DFT (r2SCAN) run on Ba9Sc2Hf6O23F2 [I-4m2] finished: ρ_calc = 7.43 g cm⁻³, energy above the lowest-energy combination of other phases = 22 meV atom⁻¹, cohesive energy per atom = 6.77 eV per atom
hybrid DFT (HSE06) run on pyrochlore yttrium dititanate finished: calculated direct band gap = 4.56 eV, ρ_calc = 5.02 g cm⁻³; vs experiment: density 5030 kg/m³